[DFT-LDA] SrPdMnGe2 (I-4m2): near-Fermi-level density of states (DOS, window half-width ≈ 0.4 eV) = 0.628 states/eV per atom, spin polarization near E_F = 5.08 %, highest spin magnetic moment among all atomic sites = 3.073 μ_B
[HSE] FrRb2Au3 (P4/mmm), neutral Au vacancy (next to 6 Au, 4 Fr and 4 Rb), 24-atom cell, from the pure elements (remark: doubtful: it includes the strain energy of another functional's geometry): defect formation energy = 0.25 eV
[GGA-PBEsol] Zn4CdSe2Te3 (Cm, monoclinic): cell length a = 21.92 Å, lattice parameter b = 4.232 Å, c = 5.986 Å
[r²SCAN] Ga2Cu2ScY(11-20) surface (P-3m1, trigonal), 4.2 Å thin film: E_surf = 1.58 J/m2
[GGA-PBEsol] Cu2UP2O10 (C2/m, monoclinic), nitrogen-for-oxygen substitution (site 4 of 4), substituted fraction x = 1/20: cell length a = 14.15 Å, lattice parameter b = 5.785 Å, c = 5.041 Å, mean separation between the doped site and its nearest neighbour (NN) = 1.603 Å, volumetric strain based on volume per atom = 0.456 %
[GGA-PBEsol] InBa2Te4 (P21/m, monoclinic): volume per atom = 36.6 Å³/atom
[LDA (VWN)] ordered MgTe0.5S0.5 (Cmmm, orthorhombic) (remark: doubtful: it includes the strain energy of another functional's geometry): ΔE_mix vs. P42/mnm MgTe and P42/mnm MgS = 20.05 meV atom⁻¹
[GGA-PBEsol] PdBaSi3(100) surface (I4mm, tetragonal), 8.7 Å thin film: workfunction = 3.64 eV
[rVV10] MoOBr4 (I4, tetragonal), neutral bromine monovacancy, 30 atoms per supercell (remark: doubtful: the moment doesn't fit the electron count, so bands are partly filled on this k-mesh): calculated largest E_g near the Fermi energy = 0.550 eV, calculated E_gap (HOMO-LUMO) = 0.000 eV
[optB88-vdW] AuCuNi3Sn2 (P1), neutral Sn-on-Au antisite, 35-atom cell: near-Fermi-level density of states (DOS, window half-width ≈ 0.4 eV) = 0.652 states/eV per atom
[HSE] K4Na2PBi (Amm2, orthorhombic): calculated band gap E_g = 0.49 eV
[SevenNet-0 (machine-learned potential)] Fe4MnV5 (P4/mmm, tetragonal): formation energy = -0.23 eV atom⁻¹